Calculated properties

Within r2SCAN+D3(BJ)-ATM, SrSnWO$_6$ in P312, #149 is found to have a calculated band gap of 3.06 eV. Within r2SCAN+SOC, In$_3$AlP$_2$As$_2$ in R3m, #160 is found to have a calculated band gap of 0.88 eV. Within LDA, Au$_2$Pd$_2$SnSb in I4mm, #107 (remark: doubtful: it includes the strain energy of another functional's geometry) is found to have an energy of formation of -0.26 eV per atom. Ag4O3 in I41/amd was studied in r2SCAN+D3(BJ), where its energy of formation equals -0.11 eV per atom. Ge$_3$Sn$_3$C$_2$ in Cm, #8 was studied in PBEsol, where its energy of formation equals 0.57 eV per atom. Within PBEsol, Nb$_4$CN$_3$ in Amm2, #38 is found to have an elastic Debye temperature of 739.5 K. lanthanum yttriate in P6$_3$/mmc, #194 was studied in r2SCAN, where its calculated band gap equals 3.90 eV. Within r2SCAN, Ag3SbS2Te2 in C2 is found to have a density of 5.635 g/cm³, a mean distance to the nearest neighbour of 2.552 Å, a lattice constant a of 13.39 Å, a lattice constant b of 6.068 Å, a lattice constant c of 6.152 Å and a β of the conventional cell of 115.7 °.